Computed values

LDA gives ordered Zr0.25Ti0.75O2 in Cmmm (+3% shear strain between [100] and [010]) a softest optical mode frequency at q = 0 (negative if unstable) of -63.80 cm^-1.

PET-OMat-S (machine-learned potential) predicts that yttrium platinum bismuth in F-43m (-4.5% biaxial strain in the (111) plane, other dimensions held) has a softest optical mode frequency at q = 0 (negative if unstable) of 124.6 cm^-1.

PET-MAD-S 1.6 (machine-learned potential) predicts that Nb1 Sb1 Se4 in Cmmm has a softest optical mode frequency at q = 0 (negative if unstable) of -117.1 cm^-1.

MACE-MPA-0 (machine-learned potential) gives Zn2SnSiN4 in Pc a softest optical mode frequency at q = 0 (negative if unstable) of 105.0 cm^-1.

SevenNet-0 (machine-learned potential) gives Fe1 Li2 Ni1 O4 in I-4m2 a softest optical mode frequency at q = 0 (negative if unstable) of 127.2 cm^-1.

PBE gives ordered Ge0.75Si0.25 in P63mc a softest optical mode frequency at q = 0 (negative if unstable) of 44.25 cm^-1.

LDA predicts that Cu1 I1 In1 P1 in I212121 has a softest optical mode frequency at q = 0 (negative if unstable) of 46.73 cm^-1.

PBEsol gives Nb2CSb MAX phase in P63/mmc a softest optical mode frequency at q = 0 (negative if unstable) of 85.17 cm^-1.

TPSS gives K1 Mg1 N2 Y1 in P-4m2 a softest optical mode frequency at q = 0 (negative if unstable) of 40.36 cm^-1.

LDA predicts that zinc germanium dinitride in P3m1 has a softest optical mode frequency at q = 0 (negative if unstable) of 125.2 cm^-1.

PET-MAD-S 1.6 (machine-learned potential) gives Sn3GePb2 in Imm2 a softest optical mode frequency at q = 0 (negative if unstable) of 24.24 cm^-1.

PBE gives Pb1 S1 Se1 Sn1 in P4/mmm (+2% uniaxial strain along [110], other dimensions held) a softest optical mode frequency at q = 0 (negative if unstable) of -108.7 cm^-1.

PET-OMat-S (machine-learned potential) predicts that wurtzite InSb in P63mc (+3.6% uniaxial strain along [11-20], other dimensions held) has a softest optical mode frequency at q = 0 (negative if unstable) of 31.88 cm^-1.

PBE gives elpasolite cesium lithium lanthanum chloride in Fm-3m (at 4 GPa) a softest optical mode frequency at q = 0 (negative if unstable) of 20.43 cm^-1 and a direction-averaged optical dielectric constant of 3.134.

PBE predicts that In2 N7 Sc5 in C2/m (C2/m order with 38% unlike pairs) has a softest optical mode frequency at q = 0 (negative if unstable) of 108.8 cm^-1.

SevenNet-l3i5 (machine-learned potential) gives anatase titanium(IV) oxide in I41/amd (-3% biaxial strain in the (100) plane, other dimensions held) a softest optical mode frequency at q = 0 (negative if unstable) of 93.34 cm^-1.

SevenNet-0 (machine-learned potential) predicts that Al1 Ga1 In1 P3 in P3m1 has a softest optical mode frequency at q = 0 (negative if unstable) of 60.48 cm^-1.

PBE gives MgZnO2 in P-4m2 (+0.75% biaxial strain in the (001) plane) a softest optical mode frequency at q = 0 (negative if unstable) of 185.1 cm^-1 and a direction-averaged optical dielectric constant of 3.780.

LDA gives aluminium diboride in P6/mmm (+2.25% biaxial strain in the (10-10) plane) a softest optical mode frequency at q = 0 (negative if unstable) of 253.2 cm^-1.

MACE-MPA-0 (machine-learned potential) gives CdZnS2 in P-4m2 (-4.5% uniaxial strain along [100], other dimensions held) a softest optical mode frequency at q = 0 (negative if unstable) of 62.62 cm^-1.

PBEsol predicts that Au1 Pd3 in Pm-3m (on the lattice of Ag3Au) has a softest optical mode frequency at q = 0 (negative if unstable) of 102.4 cm^-1.

EAM (force field) gives Ni1 Pt2 in Fm-3m a softest optical mode frequency at q = 0 (negative if unstable) of 126.4 cm^-1.

PBE predicts that ordered Mg2Si0.5Ge0.5 in P4/mmm (-1.5% uniaxial strain along [100]) has a softest optical mode frequency at q = 0 (negative if unstable) of 135.8 cm^-1.

PBEsol predicts that Ag1 Au2 Ga1 in F-43m has a softest optical mode frequency at q = 0 (negative if unstable) of 97.57 cm^-1.